Simulation summary

With r²SCAN, we obtain for rhombohedral F6 Rb1 Ru1 (space group R3̄m, No. 166) an enthalpy of formation of -2.39 eV atom⁻¹.
Calculations on tetragonal Hg1 Mg1 O4 Zn2 (space group I4̄2m, No. 121) with r²SCAN yield an enthalpy of formation of -1.60 eV atom⁻¹.
With rVV10, we obtain for triclinic C₇H₆FN₃O₄S₂ (space group P1, No. 1) ((001) biaxial strain, ε = +1.2%) (remark: doubtful) a hole eff. mass (directional harmonic avg.) of 6.824 m_0.
With PET-OMat-S (machine-learned potential), we obtain for Pt3PdCo4 (space group P4mm) a bulk modulus K of 174 GPa.
With vdW-DF-C09, we obtain for Pb3SnS2Se2 (space group Pmm2) (remark: doubtful: the gap is so narrow that the bands may be crossed or inverted) a computed minimum vertical band gap of 0.048 eV.
Calculations on Nb2MnPd9 (space group P4/mmm) with GGA-PBEsol yield a total magnetic moment per atom of 0.42 Bohr magnetons per atom.
With LDA, we obtain for cubic Cd1 Ge1 Mg1 (space group F4̄3m, No. 216) a minimum optical phonon frequency ω_min at the Γ point (imaginary modes negative) of 141.8 cm-1.
Calculations on rhombohedral C2 Cu1 K1 N2 (space group R3̄m, No. 166) with GGA-PBEsol yield a hole eff. mass (directional harmonic avg.) of 4.629 m_0, a C11 of 11.51 GPa, a C12 of 5.86 GPa, a C13 of 15.33 GPa and a C33 of 64.25 GPa.
Calculations on tetragonal Co9 Ga2 Zn1 (space group P4/mmm, No. 123) (P = 12 GPa) with GGA-PBEsol yield a relative volume change of -4.978 %.
With r²SCAN, we obtain for trigonal Li4 Na2 O6 U1 (space group P3̄m1, No. 164) (remark: doubtful) an electron effective mass of 6.14 m_0.
With GGA-PBEsol, we obtain for orthorhombic Mg2 O4 Ti1 (space group Imma, No. 74) (P = 12 GPa) an average volume per atom of 10.0 Å3/atom.
With PET-MAD-S 1.6 (machine-learned potential), we obtain for rhombohedral Ga1 In7 N5 Sb3 (space group R3m, No. 160) (remark: without LO-TO splitting) a highest phonon wavenumber at q = 0 (without LO–TO splitting) of 664 cm-1.
With vdW-DF-cx, we obtain for rhombohedral Co1 O6 W1 Y2 (space group R3̄, No. 148) (at the lattice parameters of Y₂CoCrO₆) a computed band gap of 0.00 eV.
With r²SCAN, we obtain for rhombohedral Ag1 I1 O2 Sr2 (space group R3̄m, No. 166) an enthalpy of formation of -2.11 eV atom⁻¹.
With r²SCAN, we obtain for SrCu2GeS4 (space group I-42m) an enthalpy of formation of -0.91 eV atom⁻¹.
Calculations on V2Sn2S3Se5 (space group P3m1) (no spin) with MGGAC yield a DOS near E_F (about ±0.4 eV) of 0.555 states/eV per atom.